* freestanding rutile-type TiO₂ (P42/mnm) nanosheet with (001) faces and a thickness of 10 cation layers, 2×2 slab model with a 84 Å² cross section, 4 NH₃ added to each of its two faces: r²SCAN+rVV10 (remark: not checked against measurements; these methods wrongly put other TiO2 phases below rutile) energy above the bulk rutile polymorph (P42/mnm) plus free NH₃ at 0 K 189.1 meV per cation